r2SCAN run on Ag2Ti (P4/nmm, #129) finished: electronic DOS in a window of about ±0.2 eV centered on the Fermi energy = 0.515 states/eV per atom, unscreened plasma energy averaged over polarisation directions = 4.900 eV, intraband plasma energy for polarisation parallel to the basal plane = 4.885 eV, ωp ∥ c = 4.928 eV, ρ × λ (directional average) = 12.62 10⁻¹⁶ Ω m², product of resistivity and electron mean free path in the ab plane = 14.42 10⁻¹⁶ Ω m²
WC run on Ir3MoTi4 (I4/mmm, #139) finished: electronic DOS in a window of about ±0.2 eV centered on the Fermi energy = 0.550 states/eV per atom
SCAN+rVV10 run on AuCuSi (F-43m) finished: electronic DOS in a window of about ±0.2 eV centered on the Fermi energy = 0.335 states/eV per atom, mean magnitude of the group velocity on the Fermi surface = 11.79 10⁵ m/s
HSE06 run on AlSH (P-6m2, #187) finished: electronic DOS in a window of about ±0.2 eV centered on the Fermi energy = 0.103 states/eV per atom
PBEsol run on Al4GaInPd4 (C2/m, #12), P = 9 GPa finished: electronic DOS in a window of about ±0.2 eV centered on the Fermi energy = 0.243 states/eV per atom
LDA run on CrCu4In (F-43m) finished: electronic DOS in a window of about ±0.2 eV centered on the Fermi energy = 0.434 states/eV per atom, electron spin polarization in an energy window around EF = 24.07 %, max. atomic spin moment ms = 3.015 μB
BLYP run on SnCoSb (F-43m, #216) finished: electronic DOS in a window of about ±0.2 eV centered on the Fermi energy = 0.690 states/eV per atom, mean magnitude of the group velocity on the Fermi surface = 4.241 10⁵ m/s
TM run on MoTiSi (Ima2, #46) finished: electronic DOS in a window of about ±0.2 eV centered on the Fermi energy = 0.680 states/eV per atom
r2SCAN+D3(BJ)-ATM run on La5Si (Cmmm, #65) finished: electronic DOS in a window of about ±0.2 eV centered on the Fermi energy = 1.207 states/eV per atom
HSE06 run on MoNi2Zn (P4/mmm) finished: electronic DOS in a window of about ±0.2 eV centered on the Fermi energy = 0.532 states/eV per atom, mean magnitude of the group velocity on the Fermi surface = 4.634 10⁵ m/s, isotropic shear modulus μ (Hill approximation) = 101.2 GPa, VRH-averaged elastic modulus E = 260.0 GPa, elastic stiffness coefficient c11 = 383.8 GPa, elastic stiffness coefficient c12 = 89.71 GPa
LDA run on YBa3 (P-6m2, #187) finished: electronic DOS in a window of about ±0.2 eV centered on the Fermi energy = 1.504 states/eV per atom
PBEsol run on Nb4AsP3 (Pmm2, #25) finished: electronic DOS in a window of about ±0.2 eV centered on the Fermi energy = 0.130 states/eV per atom, isotropic shear modulus μ (Hill approximation) = 112.0 GPa, VRH-averaged elastic modulus E = 282.3 GPa, polycrystalline Poisson's ratio ν (Hill average) = 0.260, vL (polycrystal) = 7.017 km/s, transverse wave speed cT in a polycrystalline solid = 3.994 km/s